Relaxed structures from a DFT study of Ti substituting for Si at the Σ5 (310)[001] symmetric tilt grain boundary in fluorite CoSi2

They can include metastable forms and reference structures, such as a clean host or a free molecule. Learned potentials proposed many of the starting structures, and made any amorphous part.

A periodic cell (58 Co, 115 Si and 1 Ti atoms), relaxed in r2SCAN with the first 30 atoms held:
174
Lattice="10.6311 0 0 0 8.4046 0 0 0 24.8159" pbc="T T T"
Co 2.725 0.786 0.029
Si 3.656 7.072 0.006
Co 8.019 0.847 0.064
Si 0.061 6.964 0.959
Si 1.296 2.67 1.147
Si 9.299 2.707 1.142
Si 6.72 2.503 1.173
Si 3.938 2.69 1.153
Co 5.468 6.508 1.215
Co 7.831 4.404 1.833
Si 4.041 0.046 1.969
Si 6.635 0.032 1.978
Si 9.235 0.237 1.963
Si 1.421 0.259 1.953
Co 2.629 4.325 1.968
Co 8.079 4.057 22.852
Si 1.355 8.123 22.975
Si 9.35 8.109 22.986
Si 1.401 2.174 23.518
Si 9.254 2.189 23.509
Co 5.449 6.568 23.541
Si 6.733 2.352 23.583
Si 3.936 2.537 23.591
Co 0.077 6.292 23.7
Co 10.608 3.738 24.37
Si 6.377 4.64 24.621
Co 4.04 4.792 24.641
Si 8.87 5.306 24.746
Si 1.798 5.151 24.792
Si 7.248 7.15 24.793
Co 5.314 1.775 2.718
Co 10.605 1.848 2.807
Si 1.355 5.991 2.816
Si 9.258 5.998 2.775
Si 3.974 5.971 2.873
Si 6.677 6.007 3.002
Si 9.236 3.527 3.612
Co 2.649 7.715 3.636
Si 1.335 3.508 3.658
Si 3.982 3.472 3.664
Si 6.612 3.482 3.653
Co 8.006 7.724 3.67
Co 10.595 5.188 4.438
Si 1.302 0.975 4.506
Si 3.992 0.981 4.485
Si 6.626 0.974 4.496
Si 9.318 0.991 4.525
Co 5.301 5.15 4.558
Co 2.651 2.645 5.329
Co 7.955 2.659 5.314
Si 1.31 6.855 5.327
Si 3.965 6.855 5.343
Si 9.305 6.866 5.349
Si 6.642 6.87 5.365
Si 1.31 4.352 6.145
Co 5.302 0.139 6.177
Co 10.624 0.116 6.214
Si 3.95 4.324 6.194
Si 6.656 4.337 6.203
Si 9.294 4.344 6.154
Si 1.32 1.808 7.011
Si 3.967 1.808 7.029
Si 6.639 1.817 7.04
Si 9.279 1.814 7.023
Co 2.62 6.02 7.029
Co 7.983 6.041 7.028
Co 0.009 3.501 7.818
Si 3.983 7.685 7.848
Co 5.308 3.515 7.868
Si 1.289 7.667 7.915
Si 6.611 7.688 7.874
Si 9.313 7.701 7.919
Co 2.623 0.941 8.713
Co 7.946 0.958 8.748
Si 3.929 5.162 8.69
Si 6.659 5.171 8.67
Si 9.339 5.192 8.66
Si 1.303 5.193 8.772
Si 3.916 2.69 9.438
Si 1.28 2.644 9.539
Si 9.308 2.669 9.483
Si 6.629 2.714 9.594
Co 5.283 6.806 9.597
Co 10.609 6.894 9.664
Co 8.067 4.352 10.327
Si 3.957 0.102 10.354
Si 6.561 0.107 10.361
Co 2.633 4.284 10.418
Si 1.377 0.184 10.451
Si 9.203 0.279 10.481
Si 9.024 6.211 11.044
Co 5.157 1.876 11.128
Si 3.814 6.085 11.121
Si 6.567 5.848 11.188
Co 10.552 2.016 11.327
Co 10.612 4.762 11.741
Si 4.271 3.808 12.213
Si 1.706 3.206 12.267
Si 8.878 3.332 12.315
Co 6.592 3.616 12.255
Si 3.366 1.307 12.388
Si 6.935 1.353 12.4
Co 7.829 7.649 12.423
Ti 0.027 7.689 12.398
Co 2.656 7.582 12.455
Si 1.378 5.606 13.391
Si 10.569 1.583 13.459
Si 9.348 5.629 13.51
Co 5.142 1.912 13.618
Si 6.684 5.748 13.565
Si 3.909 5.922 13.563
Co 2.819 3.983 14.221
Co 7.985 4.092 14.366
Si 1.491 8.228 14.409
Si 9.108 8.202 14.364
Si 4.011 8.383 14.381
Si 6.555 8.375 14.376
Co 0.029 6.596 15.059
Co 5.304 6.635 15.139
Si 1.407 2.429 15.242
Si 9.231 2.441 15.276
Si 6.631 2.464 15.274
Si 3.978 2.419 15.426
Co 7.947 0.707 16.041
Si 1.375 4.917 15.96
Si 9.314 4.936 16.036
Co 2.661 0.697 16.094
Si 4.01 4.931 16.056
Si 6.648 4.951 16.078
Co 0.033 3.248 16.85
Si 9.33 7.429 16.849
Si 1.312 7.405 16.866
Si 4.015 7.438 16.927
Si 6.624 7.438 16.908
Co 5.331 3.28 16.983
Si 9.311 1.559 17.723
Co 2.66 5.753 17.703
Co 7.989 5.783 17.731
Si 4.005 1.548 17.792
Si 1.328 1.552 17.75
Si 6.647 1.558 17.759
Si 9.308 4.064 18.536
Co 0.007 8.263 18.541
Si 1.342 4.069 18.554
Si 3.978 4.093 18.626
Si 6.671 4.111 18.617
Co 5.328 8.269 18.618
Co 2.656 2.38 19.433
Co 7.986 2.396 19.426
Si 1.346 6.586 19.418
Si 9.314 6.596 19.419
Si 3.981 6.588 19.452
Si 6.672 6.6 19.461
Si 1.349 0.672 20.237
Si 9.313 0.702 20.212
Co 10.621 4.884 20.22
Si 4.009 0.723 20.305
Si 6.648 0.729 20.286
Co 5.316 4.909 20.327
Si 1.278 3.164 21.068
Si 9.335 3.18 21.086
Si 3.93 3.254 21.111
Si 6.694 3.251 21.114
Co 2.671 7.446 21.168
Co 8.034 7.475 21.157
Si 1.324 5.75 21.849
Si 6.737 5.718 21.897
Si 9.331 5.73 21.915
Co 0 1.367 21.958
Co 5.317 1.631 22.036
Si 3.958 5.668 22.055
Co 2.457 4.043 22.778
Si 4.029 8.318 22.782
Si 6.659 8.32 22.751

A periodic cell (58 Co, 115 Si and 1 Ti atoms), relaxed in r2SCAN with the first 30 atoms held:
174
Lattice="10.6311 0 0 0 8.4046 0 0 0 24.8159" pbc="T T T"
Co 2.725 0.786 0.029
Si 3.656 7.072 0.006
Co 8.019 0.847 0.064
Si 0.061 6.964 0.959
Si 1.296 2.67 1.147
Si 9.299 2.707 1.142
Si 6.72 2.503 1.173
Si 3.938 2.69 1.153
Co 5.468 6.508 1.215
Co 7.831 4.404 1.833
Si 4.041 0.046 1.969
Si 6.635 0.032 1.978
Si 9.235 0.237 1.963
Si 1.421 0.259 1.953
Co 2.629 4.325 1.968
Co 8.079 4.057 22.852
Si 1.355 8.123 22.975
Si 9.35 8.109 22.986
Si 1.401 2.174 23.518
Si 9.254 2.189 23.509
Co 5.449 6.568 23.541
Si 6.733 2.352 23.583
Si 3.936 2.537 23.591
Co 0.077 6.292 23.7
Co 10.608 3.738 24.37
Si 6.377 4.64 24.621
Co 4.04 4.792 24.641
Si 8.87 5.306 24.746
Si 1.798 5.151 24.792
Si 7.248 7.15 24.793
Co 5.314 1.774 2.717
Co 10.606 1.852 2.802
Si 1.354 5.992 2.814
Si 9.259 5.998 2.775
Si 3.971 5.968 2.87
Si 6.681 6.007 3
Si 6.613 3.479 3.65
Si 9.235 3.529 3.61
Co 2.652 7.714 3.632
Si 1.337 3.507 3.656
Si 3.982 3.468 3.665
Co 8.002 7.724 3.669
Co 10.596 5.187 4.44
Si 1.308 0.979 4.492
Si 3.995 0.977 4.486
Si 6.621 0.972 4.499
Si 9.31 0.998 4.506
Co 5.302 5.146 4.55
Co 2.655 2.641 5.332
Co 7.951 2.659 5.312
Si 1.314 6.857 5.319
Si 3.969 6.852 5.339
Si 9.301 6.864 5.343
Si 6.639 6.865 5.365
Si 1.312 4.345 6.133
Si 9.291 4.341 6.149
Co 5.302 0.133 6.185
Co 10.62 0.131 6.176
Si 3.959 4.321 6.194
Si 6.648 4.332 6.205
Si 1.32 1.813 7.01
Si 3.964 1.802 7.036
Si 6.639 1.814 7.037
Si 9.274 1.819 7.017
Co 2.631 6.016 7.027
Co 7.978 6.03 7.026
Co 0.005 3.513 7.83
Si 1.295 7.692 7.845
Co 5.309 3.502 7.878
Si 3.989 7.675 7.857
Si 6.607 7.677 7.882
Si 9.289 7.718 7.861
Co 2.614 0.927 8.726
Co 7.938 0.951 8.749
Si 3.941 5.144 8.693
Si 6.681 5.147 8.685
Si 1.299 5.198 8.679
Si 9.332 5.213 8.663
Si 9.303 2.646 9.463
Si 1.297 2.665 9.519
Si 3.925 2.672 9.458
Si 6.626 2.709 9.611
Co 5.299 6.775 9.618
Co 10.618 6.996 9.619
Si 3.969 0.083 10.338
Si 6.584 0.083 10.376
Co 2.6 4.3 10.447
Co 8.106 4.323 10.363
Si 1.326 0.295 10.482
Si 9.212 0.285 10.494
Co 5.168 1.834 11.14
Si 1.45 6.111 11.052
Si 9.122 6.142 11.061
Si 6.643 5.856 11.192
Si 3.919 6.043 11.19
Co 10.543 2.034 11.287
Co 0.003 4.634 12.001
Si 4.222 3.747 12.23
Co 6.569 3.615 12.252
Si 3.375 1.238 12.393
Si 6.946 1.338 12.42
Si 1.708 3.065 12.382
Si 8.839 3.184 12.396
Co 7.878 7.636 12.427
Co 2.604 7.544 12.483
Ti 10.601 7.699 12.465
Co 5.141 1.891 13.628
Si 1.353 5.623 13.569
Si 6.682 5.713 13.57
Si 9.296 5.677 13.575
Si 3.909 5.902 13.597
Co 2.801 3.99 14.265
Co 7.991 4.058 14.383
Si 1.425 8.331 14.425
Si 9.19 8.328 14.393
Si 4.006 8.361 14.402
Si 6.573 8.353 14.379
Co 0.019 6.627 15.119
Co 5.32 6.62 15.143
Si 1.415 2.379 15.199
Si 9.243 2.389 15.216
Si 6.611 2.46 15.306
Si 3.986 2.422 15.446
Co 7.94 0.71 16.048
Si 1.38 4.921 16.02
Co 2.679 0.687 16.113
Si 4.017 4.928 16.082
Si 6.648 4.935 16.092
Si 9.3 4.941 16.055
Co 0.03 3.218 16.766
Si 1.321 7.413 16.889
Si 4.026 7.431 16.936
Si 6.626 7.436 16.918
Si 9.314 7.435 16.872
Co 5.327 3.282 17.015
Si 1.333 1.552 17.748
Si 9.303 1.559 17.723
Co 2.666 5.757 17.727
Co 7.982 5.777 17.744
Si 4.004 1.545 17.805
Si 6.648 1.554 17.766
Si 1.331 4.055 18.531
Si 9.316 4.051 18.512
Si 6.667 4.116 18.64
Co 0.005 8.271 18.562
Co 5.331 8.267 18.626
Si 3.976 4.099 18.652
Co 2.646 2.383 19.437
Co 7.989 2.399 19.429
Si 1.342 6.59 19.425
Si 9.313 6.597 19.42
Si 3.985 6.59 19.47
Si 6.67 6.598 19.473
Si 1.35 0.673 20.246
Si 9.31 0.706 20.221
Co 10.618 4.874 20.197
Si 4.005 0.725 20.309
Si 6.65 0.73 20.291
Co 5.315 4.914 20.355
Si 1.274 3.167 21.072
Si 9.335 3.182 21.088
Si 3.926 3.252 21.114
Si 6.695 3.25 21.119
Co 2.668 7.446 21.175
Co 8.038 7.476 21.161
Si 1.313 5.743 21.844
Si 6.752 5.721 21.905
Si 9.34 5.725 21.91
Co 10.63 1.373 21.96
Co 5.317 1.631 22.037
Si 3.942 5.667 22.069
Co 2.452 4.043 22.781
Si 4.027 8.322 22.786
Si 6.658 8.321 22.753

A slab (58 Co, 115 Si and 1 Ti atoms, net moment 1.5 μB), relaxed in r2SCAN with the first 30 atoms held:
174
Lattice="10.6311 0 0 0 8.4046 0 0 0 37.41" pbc="T T F"
Co 8.067 4.074 16.045
Si 1.344 8.139 16.164
Si 9.346 8.125 16.172
Si 1.404 2.187 16.713
Si 9.239 2.201 16.705
Co 5.44 6.574 16.734
Si 6.723 2.365 16.77
Si 3.931 2.54 16.78
Co 0.066 6.302 16.896
Co 10.599 3.744 17.556
Si 6.369 4.648 17.812
Co 4.032 4.795 17.834
Si 8.862 5.316 17.937
Co 2.718 0.79 18.036
Si 1.79 5.16 17.973
Si 3.649 7.077 18.015
Si 7.239 7.159 17.986
Co 8.003 0.861 18.071
Si 0.05 6.97 18.975
Si 9.291 2.719 19.149
Si 6.713 2.516 19.182
Si 1.285 2.681 19.154
Si 3.923 2.696 19.159
Co 5.461 6.512 19.225
Co 7.825 4.416 19.842
Si 6.624 0.042 19.986
Si 4.031 0.055 19.976
Si 9.226 0.244 19.969
Si 1.411 0.268 19.961
Co 2.617 4.339 19.97
Co 5.289 1.604 6.812
Si 1.231 5.622 6.809
Si 9.452 5.606 6.766
Si 4.331 5.414 6.862
Si 9.046 7.937 7.253
Si 1.564 7.963 7.292
Co 2.733 4.124 7.513
Co 7.87 4.208 7.573
Si 4.028 8.31 7.578
Si 6.633 8.393 7.606
Si 1.376 2.59 8.261
Si 9.189 2.647 8.305
Co 5.392 6.623 8.297
Si 3.987 2.417 8.43
Si 6.624 2.438 8.411
Co 10.627 6.56 8.571
Ti 10.619 0.68 8.943
Co 2.597 0.696 9.194
Co 8.077 0.748 9.204
Si 1.391 4.908 9.262
Si 4.024 4.906 9.267
Si 6.603 4.929 9.291
Si 9.24 4.94 9.28
Si 4.038 7.445 10.026
Co 5.308 3.219 10.136
Co 10.623 3.251 10.061
Si 6.657 7.474 10.056
Si 1.424 7.35 10.159
Si 9.222 7.357 10.181
Si 3.967 1.531 10.891
Si 6.67 1.55 10.902
Co 2.744 5.76 10.936
Si 1.365 1.608 10.953
Si 9.287 1.616 10.993
Co 7.909 5.763 10.974
Co 0.018 8.299 11.723
Co 5.321 8.278 11.742
Si 1.348 4.085 11.754
Si 4.003 4.065 11.817
Si 6.617 4.078 11.81
Si 9.285 4.081 11.758
Co 2.663 2.374 12.602
Co 7.961 2.394 12.623
Si 1.36 6.599 12.626
Si 9.304 6.614 12.631
Si 4.006 6.604 12.68
Si 6.633 6.608 12.678
Si 1.349 0.68 13.442
Si 9.311 0.704 13.427
Co 10.622 4.906 13.41
Si 4.013 0.721 13.467
Si 6.624 0.727 13.46
Co 5.304 4.904 13.532
Si 1.278 3.175 14.249
Si 9.326 3.201 14.279
Si 3.921 3.251 14.298
Si 6.685 3.256 14.313
Co 8.016 7.485 14.345
Co 2.668 7.461 14.367
Co 10.627 1.395 15.148
Si 6.729 5.726 15.094
Si 9.322 5.741 15.111
Si 1.324 5.761 15.057
Co 5.308 1.631 15.22
Si 3.947 5.676 15.249
Si 6.65 8.329 15.946
Co 2.459 4.045 15.96
Si 4.02 8.33 15.981
Co 5.304 1.787 20.725
Co 10.595 1.866 20.807
Si 1.344 6.005 20.831
Si 9.252 6.011 20.798
Si 3.96 5.982 20.881
Si 6.672 6.018 21.014
Si 9.229 3.546 21.624
Co 2.646 7.728 21.644
Si 1.321 3.53 21.664
Si 3.979 3.489 21.664
Si 6.601 3.498 21.658
Co 7.99 7.737 21.681
Si 1.309 1.005 22.491
Si 3.985 0.998 22.503
Si 6.614 0.993 22.511
Si 9.291 1.024 22.508
Co 10.588 5.203 22.468
Co 5.29 5.163 22.566
Co 2.651 2.677 23.328
Co 7.938 2.69 23.322
Si 1.319 6.87 23.339
Si 3.961 6.874 23.354
Si 6.623 6.886 23.38
Si 9.28 6.878 23.367
Co 5.294 0.155 24.202
Co 10.617 0.16 24.159
Si 3.959 4.335 24.221
Si 6.622 4.341 24.232
Si 1.303 4.363 24.171
Si 9.282 4.357 24.179
Si 1.31 1.843 24.989
Si 9.273 1.843 25.01
Si 3.982 1.857 25.026
Si 6.615 1.855 25.036
Co 7.934 6.032 25.048
Co 2.648 6.025 25.055
Si 1.358 7.763 25.808
Si 9.239 7.758 25.817
Co 5.295 3.548 25.937
Co 10.622 3.508 25.879
Si 3.974 7.72 25.892
Si 6.587 7.699 25.916
Co 2.644 1.033 26.689
Co 7.926 0.999 26.707
Si 1.308 5.205 26.723
Si 9.295 5.205 26.677
Si 3.903 5.183 26.777
Si 6.67 5.194 26.771
Co 10.626 6.972 27.404
Si 9.303 2.639 27.535
Si 1.286 2.661 27.563
Si 3.955 2.695 27.564
Si 6.651 2.716 27.612
Co 5.243 6.834 27.668
Si 1.266 0.211 28.344
Si 6.637 0.119 28.397
Si 3.932 0.202 28.386
Si 9.239 0.173 28.419
Co 8.12 4.363 28.449
Co 2.523 4.35 28.566
Si 9.394 6.152 29.03
Si 1.229 6.143 29.167
Co 5.306 1.802 29.27
Co 10.579 1.846 29.3
Si 6.543 5.895 29.252
Si 3.79 6.162 29.255
Si 4.199 3.628 29.944
Co 10.582 4.327 30.049
Co 2.516 7.829 30.049
Si 8.759 2.903 30.141
Co 7.923 7.54 30.076
Si 1.772 2.87 30.152
Co 6.561 3.641 30.224
Si 6.992 1.158 30.643
Si 3.638 1.241 30.692
Si 8.256 5.232 30.915

A slab (58 Co, 115 Si and 1 Ti atoms, net moment 0.3 μB), relaxed in r2SCAN with the first 30 atoms held:
174
Lattice="10.6311 0 0 0 8.4046 0 0 0 37.41" pbc="T T F"
Co 8.067 4.074 16.045
Si 1.344 8.139 16.164
Si 9.346 8.125 16.172
Si 1.404 2.187 16.713
Si 9.239 2.201 16.705
Co 5.44 6.574 16.734
Si 6.723 2.365 16.77
Si 3.931 2.54 16.78
Co 0.066 6.302 16.896
Co 10.599 3.744 17.556
Si 6.369 4.648 17.812
Co 4.032 4.795 17.834
Si 8.862 5.316 17.937
Co 2.718 0.79 18.036
Si 1.79 5.16 17.973
Si 3.649 7.077 18.015
Si 7.239 7.159 17.986
Co 8.003 0.861 18.071
Si 0.05 6.97 18.975
Si 9.291 2.719 19.149
Si 6.713 2.516 19.182
Si 1.285 2.681 19.154
Si 3.923 2.696 19.159
Co 5.461 6.512 19.225
Co 7.825 4.416 19.842
Si 6.624 0.042 19.986
Si 4.031 0.055 19.976
Si 9.226 0.244 19.969
Si 1.411 0.268 19.961
Co 2.617 4.339 19.97
Si 10.623 1.451 6.503
Co 5.287 1.532 6.809
Si 9.371 5.75 6.824
Si 1.227 5.724 6.863
Si 3.934 5.682 6.882
Co 2.614 4.083 7.545
Co 7.977 4.1 7.561
Si 1.392 8.197 7.587
Si 9.22 8.179 7.566
Si 3.965 8.306 7.596
Si 6.634 8.348 7.655
Co 5.323 6.604 8.299
Si 1.301 2.383 8.418
Si 3.968 2.435 8.399
Si 6.643 2.421 8.401
Si 9.284 2.43 8.398
Co 0 6.636 8.54
Si 3.979 4.898 9.248
Si 6.645 4.931 9.205
Si 9.268 4.924 9.246
Co 2.662 0.712 9.265
Co 7.988 0.727 9.275
Si 1.341 4.91 9.271
Co 5.308 3.253 10.104
Co 10.616 3.251 10.077
Si 4.024 7.426 10.056
Si 6.633 7.428 10.065
Si 1.349 7.459 10.143
Si 9.289 7.467 10.153
Si 1.318 1.561 10.93
Si 3.994 1.557 10.922
Si 6.642 1.575 10.928
Si 9.314 1.562 10.945
Co 2.695 5.769 10.935
Co 7.941 5.765 10.937
Si 1.345 4.071 11.759
Si 3.99 4.077 11.795
Si 6.628 4.087 11.775
Si 9.278 4.07 11.752
Co 0.016 8.283 11.82
Co 5.321 8.269 11.762
Co 2.665 2.38 12.606
Co 7.961 2.401 12.62
Si 1.354 6.592 12.634
Si 9.294 6.599 12.62
Si 3.992 6.599 12.668
Si 6.652 6.604 12.656
Si 9.287 0.722 13.433
Co 10.616 4.896 13.413
Si 1.37 0.692 13.461
Si 4.014 0.725 13.472
Si 6.625 0.729 13.463
Co 5.31 4.905 13.506
Si 1.278 3.175 14.248
Si 9.323 3.198 14.279
Si 3.928 3.254 14.292
Si 6.683 3.259 14.304
Co 8.012 7.484 14.347
Co 2.679 7.458 14.373
Si 6.72 5.722 15.085
Si 9.32 5.747 15.105
Si 1.323 5.762 15.054
Co 10.623 1.396 15.156
Co 5.311 1.634 15.223
Si 3.96 5.67 15.24
Si 6.65 8.328 15.945
Co 2.459 4.046 15.96
Si 4.025 8.331 15.982
Co 5.302 1.788 20.729
Co 10.597 1.864 20.813
Si 1.341 6 20.831
Si 9.255 6.009 20.799
Si 3.965 5.979 20.882
Si 6.667 6.015 21.011
Si 9.231 3.547 21.619
Co 2.64 7.725 21.642
Si 1.322 3.53 21.661
Si 3.97 3.488 21.67
Si 6.603 3.498 21.657
Co 7.995 7.737 21.678
Si 1.306 0.994 22.5
Si 3.968 1.004 22.497
Si 6.62 0.996 22.499
Si 9.303 1.011 22.517
Co 10.593 5.199 22.477
Co 5.29 5.158 22.575
Co 2.632 2.681 23.344
Co 7.952 2.693 23.325
Si 1.32 6.87 23.346
Si 3.959 6.875 23.346
Si 6.619 6.896 23.359
Si 9.295 6.889 23.361
Co 5.28 0.165 24.184
Co 10.629 0.152 24.198
Si 3.954 4.336 24.218
Si 6.616 4.337 24.232
Si 1.294 4.367 24.189
Si 9.298 4.356 24.185
Si 3.961 1.844 25.039
Si 1.295 1.853 25.007
Si 6.609 1.855 25.005
Si 9.305 1.855 24.998
Co 7.951 6.045 25.012
Co 2.646 6.037 25.06
Si 6.588 7.699 25.848
Si 1.28 7.694 25.889
Si 3.985 7.708 25.893
Si 9.306 7.707 25.876
Co 5.275 3.547 25.954
Co 10.623 3.551 25.961
Co 7.973 0.965 26.637
Co 2.596 0.963 26.686
Si 1.369 5.209 26.735
Si 3.903 5.215 26.741
Si 6.683 5.249 26.672
Si 9.219 5.197 26.667
Si 1.32 2.597 27.549
Si 3.869 2.647 27.521
Si 6.717 2.627 27.485
Si 9.243 2.597 27.504
Co 5.281 6.837 27.636
Co 10.59 6.786 27.578
Si 6.546 0.199 28.2
Si 1.231 0.142 28.38
Si 3.904 0.194 28.377
Co 7.998 4.33 28.413
Si 9.143 0.054 28.472
Co 2.603 4.328 28.549
Co -0.001 4.376 28.579
Ti 5.437 4.465 28.771
Co 5.295 1.855 29.065
Co 10.532 1.815 29.188
Si 1.294 6.13 29.349
Si 9.25 6.076 29.252
Si 3.806 6.256 29.329
Co 7.373 7.147 29.666
Si 8.865 2.911 30.072
Si 1.448 3.092 30.062
Co 2.537 7.854 30.076
Si 3.912 3.176 30.386
Si 6.581 0.684 30.635
Co 6.772 3.051 30.603
Si 7.316 5.183 30.632
Si 4.144 0.822 30.854

A slab (58 Co and 116 Si atoms, net moment 1.3 μB), relaxed in r2SCAN with the first 30 atoms held:
174
Lattice="10.6311 0 0 0 8.4046 0 0 0 37.41" pbc="T T F"
Co 8.067 4.074 16.045
Si 1.344 8.139 16.164
Si 9.346 8.125 16.172
Si 1.404 2.187 16.713
Si 9.239 2.201 16.705
Co 5.44 6.574 16.734
Si 6.723 2.365 16.77
Si 3.931 2.54 16.78
Co 0.066 6.302 16.896
Co 10.599 3.744 17.556
Si 6.369 4.648 17.812
Co 4.032 4.795 17.834
Si 8.862 5.316 17.937
Co 2.718 0.79 18.036
Si 1.79 5.16 17.973
Si 3.649 7.077 18.015
Si 7.239 7.159 17.986
Co 8.003 0.861 18.071
Si 0.05 6.97 18.975
Si 9.291 2.719 19.149
Si 6.713 2.516 19.182
Si 1.285 2.681 19.154
Si 3.923 2.696 19.159
Co 5.461 6.512 19.225
Co 7.825 4.416 19.842
Si 6.624 0.042 19.986
Si 4.031 0.055 19.976
Si 9.226 0.244 19.969
Si 1.411 0.268 19.961
Co 2.617 4.339 19.97
Si 10.624 1.452 6.503
Co 5.287 1.533 6.809
Si 9.371 5.75 6.824
Si 1.226 5.724 6.863
Si 3.936 5.681 6.882
Co 2.613 4.084 7.545
Co 7.977 4.1 7.561
Si 1.392 8.197 7.586
Si 9.221 8.18 7.566
Si 3.965 8.306 7.597
Si 6.633 8.349 7.654
Co 5.323 6.604 8.299
Si 1.301 2.383 8.418
Si 3.968 2.435 8.4
Si 6.642 2.421 8.401
Si 9.284 2.43 8.398
Co -0.001 6.636 8.541
Si 3.979 4.898 9.248
Si 6.645 4.932 9.205
Si 9.268 4.924 9.246
Co 2.662 0.712 9.265
Co 7.988 0.727 9.275
Si 1.341 4.91 9.271
Co 5.307 3.253 10.104
Co 10.616 3.251 10.078
Si 4.024 7.426 10.056
Si 6.633 7.428 10.065
Si 1.349 7.46 10.143
Si 9.289 7.467 10.154
Si 1.318 1.562 10.93
Si 3.993 1.557 10.922
Si 6.642 1.575 10.928
Si 9.314 1.562 10.945
Co 2.695 5.77 10.935
Co 7.941 5.765 10.937
Si 1.345 4.071 11.759
Si 3.99 4.077 11.795
Si 6.628 4.087 11.775
Si 9.278 4.071 11.752
Co 0.015 8.284 11.821
Co 5.321 8.269 11.762
Co 2.665 2.381 12.606
Co 7.961 2.402 12.62
Si 1.354 6.593 12.634
Si 9.294 6.6 12.62
Si 3.992 6.599 12.668
Si 6.652 6.604 12.656
Si 9.287 0.722 13.434
Co 10.615 4.897 13.413
Si 1.37 0.692 13.461
Si 4.014 0.725 13.472
Si 6.625 0.729 13.463
Co 5.309 4.905 13.506
Si 1.278 3.176 14.248
Si 9.322 3.198 14.279
Si 3.927 3.255 14.292
Si 6.683 3.259 14.304
Co 8.011 7.484 14.347
Co 2.679 7.458 14.373
Si 6.72 5.722 15.085
Si 9.32 5.747 15.105
Si 1.323 5.762 15.053
Co 10.623 1.397 15.156
Co 5.31 1.635 15.222
Si 3.96 5.67 15.24
Si 6.65 8.329 15.946
Co 2.459 4.047 15.96
Si 4.025 8.332 15.982
Co 5.304 1.787 20.728
Co 10.595 1.864 20.812
Si 1.339 6 20.834
Si 9.255 6.007 20.801
Si 3.96 5.98 20.878
Si 6.675 6.019 21.009
Si 9.228 3.542 21.623
Co 2.64 7.73 21.636
Si 1.321 3.527 21.661
Si 3.97 3.484 21.672
Si 6.609 3.491 21.663
Co 7.997 7.738 21.677
Si 1.296 0.992 22.503
Si 3.975 1.004 22.501
Si 6.625 0.997 22.504
Si 9.306 1.009 22.521
Co 10.586 5.192 22.479
Co 5.295 5.157 22.558
Co 2.625 2.67 23.343
Co 7.959 2.681 23.333
Si 1.304 6.882 23.33
Si 3.973 6.882 23.324
Si 6.623 6.891 23.361
Si 9.293 6.887 23.366
Co 5.3 0.162 24.181
Co 10.614 0.159 24.207
Si 3.955 4.329 24.202
Si 6.633 4.337 24.213
Si 1.288 4.356 24.183
Si 9.29 4.351 24.194
Si 1.296 1.848 25.021
Si 3.967 1.83 25.032
Si 6.638 1.828 25.046
Si 9.276 1.843 25.04
Co 2.648 6.045 24.994
Co 7.942 6.048 25.016
Co 5.302 3.51 25.891
Si 1.308 7.713 25.872
Si 3.974 7.711 25.855
Si 6.606 7.711 25.88
Si 9.281 7.729 25.892
Co 10.607 3.538 25.969
Si 1.352 5.249 26.635
Co 2.624 0.967 26.695
Co 7.95 0.973 26.744
Si 3.95 5.191 26.687
Si 6.645 5.179 26.705
Si 9.227 5.236 26.657
Si 3.953 2.666 27.535
Si 1.331 2.574 27.553
Si 9.263 2.59 27.561
Si 6.633 2.706 27.596
Co 10.621 6.841 27.556
Co 5.272 6.856 27.573
Co 2.561 4.353 28.345
Si 6.632 0.133 28.408
Si 3.941 0.177 28.373
Co 8.06 4.38 28.394
Si 9.254 0.149 28.513
Si 1.307 0.157 28.457
Co 0.029 4.397 28.511
Si 6.542 5.956 29.135
Co 5.256 1.848 29.236
Si 3.905 6.039 29.2
Si 9.291 6.131 29.184
Co 10.611 1.894 29.297
Si 1.345 6.115 29.303
Si 4.076 3.633 29.954
Si 8.898 3.119 30.09
Si 1.624 3.187 30.055
Co 7.847 7.541 30.135
Co 2.698 7.705 30.064
Co 6.618 3.488 30.252
Si 4.323 0.558 30.838
Si 6.775 1.057 30.756
Si 7.871 5.34 31.01
